V-Mo-Al compound V14MoAl in No. 65 | r2SCAN | mean Bader charge (V) 0.10 e | mean Bader charge (Mo) -1.09 e | mean Bader charge (Al) -0.29 e